DFT results

| Compound | Symmetry | Case | experiment | Method | Remark | Result |
|---|---|---|---|---|---|---|
| 3R-WS$_2$ | - | - | optical gap = 2.07 eV (3R) | LDA | - | theoretical largest spacing between adjacent energy levels near the Fermi level 0.830 eV; theoretical E$_{LUMO}$ − E$_{HOMO}$ 0.830 eV |
| orthorhombic SnNi$_3$ (100) surface | Pmmn | t$_{film}$ = 8.6 Å | - | r2SCAN | doubtful | density of states N(E) averaged over approximately E$_F$ ± 0.2 eV 0.972 states/eV per atom |
| rhombohedral SnCSi$_6$ (11-20) surface | R3m | t$_{film}$ = 7.5 Å | - | PBE | - | density of states N(E) averaged over approximately E$_F$ ± 0.2 eV 0.202 states/eV per atom |
| trigonal In$_2$PAs (11-20) surface | P3m1 | t$_{film}$ = 6.3 Å | - | HSE06@PBE | - | theoretical energy gap 1.68 eV |
| marcasite-type RuTe2 | Pnnm | (100) surface, 10.7 Å film | - | rev-vdW-DF2 | doubtful: it includes the strain energy of another functional's geometry | specific surface energy 1.57 J/m^2 |
| hexagonal MoTiN$_2$ (11-20) surface | P6$_3$/mmc | t$_{film}$ = 4.3 Å | - | PET-OMAD-S (machine-learned potential) | - | specific surface energy 2.49 J/m^2 |
| PtNi3 | - | (111) film, about 8 Å thick, with Mn for the outermost Pt | - | PBEsol | - | magnetic moment per atom 1.02 Bohr magnetons per atom |
| HfZr2TiN2 | Amm2 | (010) surface, 11.5 Å film | - | PBE | - | mean nearest-neighbor separation 2.174 Å; slab thickness between the outermost nuclei 10.52 Å; shortest interatomic distance d$_{min}$ 2.100 Å |
| Si (001) surface | - | 16.3 Å thick hydrogen-passivated film | - | PBEsol | - | surface formation energy with respect to the bulk and H$_2$ molecules 0.497 J/m^2 |
| NbWSe4 | P-6m2 | - | - | r2SCAN | - | density of states N(E) averaged over approximately E$_F$ ± 0.4 eV 0.375 states/eV per atom |
| monoclinic Bi$_5$SbTe$_9$ | Cm | freestanding sheet, number of layers: 2 | - | PBE+D3(BJ) | - | cleavage energy E$_{cl}$ 0.44 J/m^2 |
| Ga4Se3S | P3m1 | - | - | LAK | - | theoretical largest spacing between adjacent energy levels near the Fermi level 1.720 eV; theoretical E$_{LUMO}$ − E$_{HOMO}$ 1.720 eV |
| cubic Ge$_3$N$_4$ | I-43d | neutral interstitial Ge, 28-atom supercell | - | r²SCANh | - | theoretical largest spacing between adjacent energy levels near the Fermi level 1.032 eV; theoretical E$_{LUMO}$ − E$_{HOMO}$ 1.032 eV |
| PdNi | R-3m | (11-20) surface, 4.0 Å film | - | LDA | - | specific surface energy 2.60 J/m^2 |
| Au3Cu | - | (111) film, about 9 Å thick, with Hg for the outermost Au | - | optB86b-vdW | doubtful | density of states N(E) averaged over approximately E$_F$ ± 0.2 eV 0.244 states/eV per atom |
| cubic ScB$_{12}$ (001) surface | - | t$_{film}$ = 7.4 Å | - | r²SCAN+rVV10 | - | work function 5.35 eV |